Relaxed structures from a DFT study of the aqueous cleavage of the Ti-N bond of TiF3-NHTi(OH)3 (a cluster model of the oxidised surface of a nitride of Ti) by HF with H3O⁺; 3 further explicit waters, its parts already together

They can include metastable forms and fragments. Learned potentials proposed many of the starting structures.

The reactants' complex (4 F, 14 H, 1 N, 7 O and 2 Ti atoms, charge +1, singlet), relaxed in B3LYP-D4 in a continuum of water:
28
pbc="F F F"
O -1.043 0.99 -3.341
Ti -0.756 0.291 -1.72
O 1.256 0.655 -1.705
O -2.814 0.127 -1.358
N -0.835 1.467 0.001
Ti -1.013 0.566 1.891
F -2.716 0.104 1.276
F -0.743 -1.163 2.435
F 0.811 0.881 1.998
F 4.877 -0.738 0.554
O 0.652 -2.582 0.495
O -1.557 1.702 3.152
O 2.417 -0.513 0.329
O -0.499 -1.434 -1.57
H 1.928 -1.374 0.375
H -3.383 0.833 -1.711
H -3.038 0.026 -0.402
H -1.646 2.09 -0.097
H 1.586 1.56 -1.834
H -1.037 0.509 -4.188
H 0.143 -2.328 1.291
H -0.008 2.072 0.032
H 1.788 0.228 -0.959
H -0.972 2.148 3.79
H 3.897 -0.655 0.477
H 2.009 0.028 1.041
H -0.095 -1.946 -0.799
H 0.791 -3.541 0.545

An intermediate (4 F, 14 H, 1 N, 7 O and 2 Ti atoms, charge +1, singlet), relaxed in B3LYP-D4 in a continuum of water:
28
pbc="F F F"
O -2.368 0.353 -0.525
Ti -1.052 0.539 1.09
O -2.025 1.078 2.491
O -0.981 -1.2 1.218
N 0.934 0.771 1.552
Ti 2.323 0.675 -0.117
F 3.722 0.951 0.976
F 1.828 2.46 -0.339
F 2.247 -1.156 0.063
F 3.256 0.641 -1.686
O -1.1 -1.579 -1.965
O 0.502 0.395 -1.233
O 0.283 -3.063 -0.112
O -0.77 2.551 0.398
H -2.556 1.121 -1.09
H 1.15 -2.608 -0.099
H -0.55 -1.999 0.788
H 1.196 0.036 2.217
H -2.456 0.482 3.128
H -2.099 -0.391 -1.129
H -0.737 -2.34 -1.46
H 1.088 1.662 2.036
H 0.206 1.135 -1.787
H 0.072 -0.425 -1.606
H -1.438 2.981 -0.162
H 0.434 -3.965 0.21
H 0.112 2.774 0.024
H -1.222 -1.877 -2.88

An intermediate (4 F, 14 H, 1 N, 7 O and 2 Ti atoms, charge +1, singlet), relaxed in B3LYP-D4 in a continuum of water:
28
pbc="F F F"
O 0.764 0.615 3.101
Ti 0.249 -0.236 1.811
O -0.67 -1.811 0.357
O 2.051 -1.06 1.103
N 0.588 1.197 0.244
Ti 0.82 0.837 -1.765
F -0.914 1.463 -1.97
F 1.586 2.437 -2.169
F 2.458 0.074 -1.278
F 0.172 -0.898 -1.997
O -2.943 0.465 -0.399
O 1.139 0.578 -3.912
O -0.008 -1.991 2.958
O -1.705 0.338 1.858
H 0.44 -2.102 3.812
H 2.816 -1.031 1.701
H 2.364 -0.755 0.217
H 1.45 1.668 0.545
H -1.636 -1.89 0.376
H -1.963 1.079 2.43
H -3.713 1.055 -0.412
H -0.155 1.895 0.354
H -0.44 -1.612 -0.576
H 0.612 -0.071 -4.406
H 1.236 1.359 -4.482
H -0.056 -2.863 2.532
H -2.243 0.401 0.991
H -2.299 0.859 -1.025

An intermediate (4 F, 14 H, 1 N, 7 O and 2 Ti atoms, charge +1, singlet), relaxed in B3LYP-D4 in a continuum of water:
28
pbc="F F F"
O 0.661 0.632 3.127
Ti 0.254 -0.243 1.814
O -0.467 -1.881 0.335
O 2.14 -0.886 1.148
N 0.495 1.24 0.271
Ti 0.754 0.932 -1.743
F 1.496 2.549 -2.121
F 2.408 0.196 -1.266
F 0.139 -0.81 -2.013
F -0.989 1.531 -1.949
O -2.938 0.231 -0.476
O 1.085 0.712 -3.894
O 0.113 -2.021 2.949
O -1.744 0.154 1.809
H 0.151 -2.896 2.528
H 2.895 -0.728 1.739
H 2.411 -0.589 0.246
H 1.325 1.759 0.583
H -1.407 -2.112 0.386
H -2.08 0.862 2.383
H -2.339 0.73 -1.07
H -0.29 1.887 0.393
H -0.308 -1.622 -0.599
H 0.578 0.055 -4.399
H 1.163 1.502 -4.455
H 0.53 -2.093 3.823
H -2.261 0.186 0.929
H -3.775 0.721 -0.479

An intermediate (4 F, 14 H, 1 N, 7 O and 2 Ti atoms, charge +1, singlet), relaxed in B3LYP-D4 in a continuum of water:
28
pbc="F F F"
O -0.509 0.698 -1.898
Ti -1.227 -0.285 -0.263
O -1.624 -1.56 1.266
O -2.727 -0.679 -1.13
N 0.618 -1.107 -0.356
Ti 2.492 -0.046 0.227
F 2.015 1.09 -1.158
F 2.202 -0.87 1.851
F 3.707 1.12 0.926
F 1.104 1.687 1.473
O -2.086 2.397 -3.072
O 3.548 -1.198 -0.619
O -0.031 -1.507 3.26
O -1.217 1.161 0.853
H -1.095 1.383 -2.357
H -0.257 -0.795 3.879
H -2.846 -1.25 -1.91
H 0.805 -1.371 -1.331
H -1.014 -1.558 2.093
H 0.407 1.045 -1.817
H -1.652 2.917 -3.768
H 0.637 -1.978 0.183
H -1.891 -2.476 1.079
H 4.084 -1.904 -0.219
H 0.139 1.558 1.286
H 0.82 -1.238 2.852
H -1.974 1.712 1.116
H -2.43 3.056 -2.447

An intermediate (4 F, 14 H, 1 N, 7 O and 2 Ti atoms, charge +1, singlet), relaxed in B3LYP-D4 in a continuum of water:
28
pbc="F F F"
O -2.418 0.307 -0.021
Ti -0.505 1.059 -0.452
O -1.422 2.777 -1.212
O 1.366 1.477 -1.144
N 0.05 -0.925 -0.207
Ti 0.077 -2.073 1.634
F -1.751 -1.687 1.633
F 0.081 -2.557 3.406
F 1.882 -1.662 1.628
F 0.111 0.075 2.848
O 3.124 0.601 0.534
O 0.064 -3.67 0.838
O -0.948 0.485 -2.62
O -0.203 1.652 1.07
H -0.872 1.152 -3.322
H 2.113 1.19 -0.508
H 1.608 1.186 -2.04
H -0.561 -1.476 -0.821
H -2.029 2.808 -1.971
H -2.95 -0.009 -0.772
H 2.72 -0.183 0.963
H 0.99 -1.034 -0.601
H -1.682 3.488 -0.601
H 0.825 -4.254 0.675
H -0.006 0.807 2.158
H -0.567 -0.328 -2.99
H -2.387 -0.431 0.636
H 3.29 1.228 1.256

The products' complex (4 F, 14 H, 1 N, 7 O and 2 Ti atoms, charge +1, singlet), relaxed in B3LYP-D4 in a continuum of water:
28
pbc="F F F"
O -0.517 -0.455 -1.643
Ti -1.363 -0.644 0.016
O -3.109 -0.569 -0.398
O -1.069 1.053 0.665
N -1.91 -1.43 2.003
Ti 2.783 1.821 -0.784
F 3.992 1.455 -2.073
F 2.571 3.56 -1.291
F 3.964 2.12 0.549
F 2.536 -0.005 -0.439
O 0.556 -1.261 0.757
O 1.328 2.169 0.755
O -1.43 -2.822 -0.425
O 1.1 1.534 -1.974
H -0.259 -1.215 -2.189
H -2.007 -3.074 -1.165
H -1.793 1.682 0.816
H -1.884 -2.453 2.033
H -3.935 -0.74 0.079
H 0.769 -1.289 1.703
H -1.303 -1.091 2.755
H -2.863 -1.151 2.251
H 1.636 2.07 1.67
H 0.42 1.746 0.71
H 0.466 0.75 -1.854
H -0.575 -3.251 -0.593
H 0.577 2.305 -2.245
H 1.319 -0.814 0.312

The products' complex (4 F, 14 H, 1 N, 7 O and 2 Ti atoms, charge +1, singlet), relaxed in B3LYP-D4 in a continuum of water:
28
pbc="F F F"
O -0.972 -1.524 -0.105
Ti -1.359 0.247 -0.556
O -1.716 -0.584 -2.579
O -3.13 0.365 -0.288
N -1.48 2.119 -1.72
Ti 2.617 -1.285 1.823
F 3.322 -2.944 1.725
F 4.171 -0.369 1.759
F 2.295 -1.261 -0.023
F 2.45 -1.311 3.639
O 0.65 0.338 -1.34
O 0.635 -1.917 1.881
O 1.734 0.673 1.861
O -0.721 1.073 0.964
H 2.274 1.394 1.5
H 1.108 1.19 -1.421
H -3.8 1.056 -0.407
H -0.739 2.239 -2.415
H 1.278 -0.266 -0.873
H 0.801 0.817 1.527
H -0.949 -2.239 -0.76
H -2.367 2.18 -2.227
H -0.975 -0.547 -3.207
H -0.001 -1.78 1.101
H 0.13 -1.819 2.704
H -1.314 1.504 1.601
H -1.44 2.933 -1.099
H -2.5 -0.282 -3.066

The reactants' complex (4 F, 14 H, 1 N, 7 O and 2 Ti atoms, charge +1, singlet), relaxed in B3LYP-D4 in a continuum of water:
28
pbc="F F F"
O 0.641 -0.546 1.979
Ti -0.581 -0.36 0.897
O -2.629 0.064 -0.487
O -0.179 -1.665 -0.506
N 0.231 1.175 -0.304
Ti 2.194 1.418 -1.052
F 2.529 2.833 0.007
F 1.611 2.373 -2.457
F 3.848 1.037 -1.709
F -1.944 -2.117 -2.101
O 1.652 -0.406 -1.951
O 2.812 0.196 0.602
O -1.628 1.149 1.998
O -1.955 -1.736 1.801
H -2.284 1.714 1.556
H 2.112 -0.089 1.247
H 0.283 -2.472 -0.223
H 0.066 2.054 0.201
H -2.679 -0.637 -1.165
H -1.991 -1.766 2.772
H 2.366 -0.994 -2.246
H -0.385 1.226 -1.125
H -3.468 0.015 -0.004
H 3.574 0.507 1.118
H -1.177 -1.979 -1.449
H -1.114 1.725 2.588
H -2.875 -1.754 1.488
H 0.972 -0.967 -1.474
